Compound, Theory, Remark, Result
"Fm-3m Al(110) on P31c Ge3N4(10-10), fit 2", r2SCAN+rVV10, this method failed a lab check: work of separation, interfacial work of separation 2.85 J/m^2
"Pnma NiSi(111) on Fm-3m Au(100), fit 4", r2SCAN+rVV10, -, interfacial work of separation 2.75 J/m^2; minimum interfacial distance 2.48 Å; contact potential difference Φ(NiSi) − Φ(Au) -0.599 eV
orthorhombic Sr2PdO3(101) deposited on tetragonal ScPO4(100), r2SCAN+rVV10, -, interfacial work of separation 0.730 J/m^2; minimum interfacial distance 1.93 Å; interface dipole Δ -2.56 eV
hexagonal TaB2(10-11) deposited on tetragonal AlInAs2(100) [zincblende (110)], r2SCAN+rVV10, this method failed a lab check: work of separation, interfacial work of separation 1.34 J/m^2
orthorhombic antiperovskite Sr3SiO(100) deposited on cubic BaSnO3(110), r2SCAN+rVV10, -, interfacial work of separation 2.04 J/m^2; minimum interfacial distance 2.44 Å; interface dipole Δ -2.23 eV
"bcc Li(110) deposited on A15 Cr3Si(100), fit 2", r2SCAN+rVV10, -, interfacial work of separation 2.22 J/m^2; minimum interfacial distance 2.59 Å; contact potential difference Φ(Li) − Φ(Cr3Si) -1.61 eV
"Pbca HfO2(001) on Fm-3m Rb2TeCl6(100), fit 2", r2SCAN+rVV10, -, interfacial work of separation 0.475 J/m^2; minimum interfacial distance 2.60 Å; interface dipole Δ 3.41 eV
hexagonal C(0001) deposited on rhombohedral Y6WO12(10-11), r2SCAN+rVV10, this method failed a lab check: work of separation, interfacial work of separation 0.380 J/m^2
"hexagonal GaN(11-20) deposited on cubic ZnS(110), fit 2", r2SCAN+rVV10, -, interfacial work of separation 0.699 J/m^2; minimum interfacial distance 1.98 Å; interface dipole Δ -0.649 eV
cubic ZrIr3(100) deposited on tetragonal Cu2ZnSiTe4(001), r2SCAN+rVV10, this method failed a lab check: work of separation, interfacial work of separation 2.36 J/m^2
orthorhombic PdGe(011) deposited on cubic LaPb3(111), r2SCAN+rVV10, -, interfacial work of separation 1.51 J/m^2; minimum interfacial distance 2.75 Å; contact potential difference Φ(PdGe) − Φ(LaPb3) 1.04 eV
F-43m InSb(110) on R-3m RbHoSe2(10-14), r2SCAN+rVV10, -, interfacial work of separation 0.380 J/m^2; minimum interfacial distance 2.81 Å; interface dipole Δ 0.869 eV
"F-43m GaSb(110) on Fd-3m Si(110), fit 2", r2SCAN+rVV10, -, interfacial work of separation 1.67 J/m^2; minimum interfacial distance 2.37 Å; interface dipole Δ -0.575 eV
"trigonal Ti6O(0001) deposited on fcc Cu(111), fit 4", r2SCAN+rVV10, -, interfacial work of separation 4.02 J/m^2; minimum interfacial distance 2.42 Å; contact potential difference Φ(Ti6O) − Φ(Cu) -0.479 eV
"cubic NaF(100) deposited on cubic CaTe(100), fit 2", r2SCAN+rVV10, -, interfacial work of separation 0.336 J/m^2; minimum interfacial distance 2.43 Å; interface dipole Δ -1.99 eV
"R-3c Ga2O3(0001) on F-43m InP(111)A, fit 2", r2SCAN+rVV10, -, interfacial work of separation 1.62 J/m^2; minimum interfacial distance 1.58 Å; interface dipole Δ -2.28 eV
hexagonal La(0001) deposited on tetragonal InGaSb2(100) [zincblende (110)], r2SCAN+rVV10, this method failed a lab check: work of separation, interfacial work of separation 1.89 J/m^2
"R-3m YOF(0001) on R-3m NaYS2(10-11), fit 3", r2SCAN+rVV10, -, interfacial work of separation 0.815 J/m^2; minimum interfacial distance 2.15 Å; interface dipole Δ -0.799 eV
cubic LiI(111) deposited on rhombohedral YOF(0001), r2SCAN+rVV10, -, interfacial work of separation 0.362 J/m^2; minimum interfacial distance 1.86 Å; interface dipole Δ 0.677 eV
"tetragonal Sn(101) deposited on B2 HoMg(100), fit 4", r2SCAN+rVV10, -, interfacial work of separation 2.44 J/m^2; minimum interfacial distance 2.96 Å; contact potential difference Φ(Sn) − Φ(HoMg) 1.07 eV
I41/amd Sn(100) on P-3m1 TiTe2(0001), r2SCAN+rVV10, -, interfacial work of separation 0.496 J/m^2; minimum interfacial distance 3.24 Å; contact potential difference Φ(Sn) − Φ(TiTe2) -0.854 eV
ferroelectric orthorhombic ZrO2(110) deposited on cubic PbSe(110), r2SCAN+rVV10, -, interfacial work of separation 0.801 J/m^2; minimum interfacial distance 2.34 Å; interface dipole Δ -0.512 eV
"cubic Na2Se(110) deposited on cubic Ge(110), fit 2", r2SCAN+rVV10, -, interfacial work of separation 0.772 J/m^2; minimum interfacial distance 2.50 Å; interface dipole Δ -1.51 eV
"cubic HfO2(111) deposited on trigonal Mg3Nb6O11(10-10), fit 2", r2SCAN+rVV10, -, interfacial work of separation 2.26 J/m^2; minimum interfacial distance 2.01 Å; interface dipole Δ -0.112 eV